Simulation summary

Compound & Symmetry & Method & Volume [Å³/atom] \\
\hline
BaLa$_3$As$_3$S & P4/nmm & DFT (r2SCAN) & 30.6 \\
Mg$_2$PdPt & P2$_1$ & DFT (r2SCAN) & 16.1 \\